First-principles data

Experiment gives ZnAl2O4 (Fd-3m) a refractive index of 1.805 (spinel, at 589 nm). According to HSE06+BSE, ZnAl2O4 spinel (space group Fd-3m) has a refractive index at 589 nm including excitonic effects of 1.834.